Computed values

Formula, Symmetry, System, Method, Remark, Result, measured
Ta2WMoN4, "P3m1, No. 156", -, PET-OMAD-S (machine-learned potential), -, min. optical phonon freq. at Γ (imag. as negative) 100.8 cm-1, -
ZrIrCuAl, "P-43m, No. 215", -, SCAN, doubtful: it includes the strain energy of another functional's geometry, ΔHf -0.74 eV/atom, -
Co3Pb2Al, "I4/mmm, No. 139", using the Co3Ga2Al cell parameters, PBEsol, -, electronic DOS in a window of about ±0.4 eV centered on the Fermi energy 0.748 states/eV per atom; maximum site-projected spin moment 0.004 μB, -
SrMgZn2In2, "P-3m1, No. 164", -, r2SCAN, -, atomic volume 23.7 Å³ per atom, -
Ni12AlP3, "P4/mmm, No. 123", (100) in-plane biaxial strain of +1.6%, PBEsol, -, electronic DOS in a window of about ±0.4 eV centered on the Fermi energy 0.763 states/eV per atom; E_strained − E_unstrained 4.801 meV atom⁻¹; average in-plane stress (σxx + σyy)/2 (tensile > 0) 4.388 GPa, -
Al4NP2Sb, "Amm2, No. 38", "Pm site ordering, fraction of unlike pairs = 62%", HSE06, doubtful: it includes the strain energy of another functional's geometry, energy difference ΔE with respect to the Pm arrangement having 46% dissimilar-atom pairs 31.08 meV atom⁻¹, -
MgBeSi2As4, "I-4, No. 82", (001) in-plane biaxial strain of -3%, MN15, -, calculated Eg^dir 3.028 eV; E_strained − E_unstrained 14.05 meV atom⁻¹; average in-plane stress (σxx + σyy)/2 (tensile > 0) -3.639 GPa, -
MgHg2Zn3Te6, "P3m1, No. 156", "(10-10) biaxial strain, ε∥ = -3.6%, ε⊥ = 0", HSE06, -, electron band mass 0.10 mₑ, -
RbLiMoO4, "P31c, No. 159", (0001) in-plane biaxial strain of +0.5%, HSE06, doubtful, electron band mass 4.00 mₑ, -
orthorhombic MnAl6, -, -2.4% [010] uniaxial strain, LDA, -, calculated electronic band gap 0.00 eV, "unstrained MnAl6 (Cmcm): band gap 0 eV (metallic, no gap)"
AuGa4Sb, "R-3m, No. 166", -, r2SCAN+SOC, -, electronic DOS in a window of about ±0.2 eV centered on the Fermi energy 0.378 states/eV per atom, -
La2Rh3Al, R-3m, -, HSE06, -, calculated electronic band gap 0.00 eV, -
Ba3Cu6SiGe2, C2/m, "+2.25% biaxial strain in the (001) plane, other dimensions held", HSE06, -, electronic DOS in a window of about ±0.4 eV centered on the Fermi energy 0.290 states/eV per atom; average in-plane stress (σxx + σyy)/2 (tensile > 0) 3.281 GPa, -
Zn2ScAl3O8, "Cm, No. 8", -, MACE-MPA-0 (machine-learned potential), without LO-TO splitting, highest Γ-point phonon frequency 698 cm-1, -
Ba2CdSe2F2, "P-4m2, No. 115", -, MS0, -, calculated electronic band gap 2.41 eV, -
CaMoN2, Pmmn, -, HSE06, -, calculated electronic band gap 0.00 eV, -
ZnCu2Al2Se6, P1, -, r2SCAN, -, ΔHf -0.64 eV/atom, -
PbBiPO6, "P312, No. 149", -, revTPSS, doubtful: it includes the strain energy of another functional's geometry, ΔHf -1.29 eV/atom, -
PbHgSSe, "R-3m, No. 166", -, PBEsol, -, atomic volume 24.1 Å³ per atom, -
Rb2Ag2SnSe4, C222, -, WC, -, electron band mass 0.20 mₑ, -
Al3Ga, Pm-3m, -, MACE-MPA-0 (machine-learned potential), -, vL (polycrystal) 5.278 km/s; shear sound speed (polycrystalline) 2.331 km/s; Debye temperature from elastic constants 306.2 K, -
Sc4PtNi2Sn, R-3m, -, PBEsol, without LO-TO splitting, highest Γ-point phonon frequency 255 cm-1, -
Nb7Mo, "I4/mmm, No. 139", -, PBEsol, -, mass density 9.021 g cm⁻³; mean nearest-neighbour distance 2.806 Å; cell length a 4.593 Å; c-axis length 13.03 Å; mean distance between the molybdenum site and the 8 closest atoms 2.799 Å, -
Ga3AlN3P, "R3m, No. 160", "Cm site ordering, fraction of unlike pairs = 50%", r2SCAN, -, calculated electronic band gap 0.45 eV, -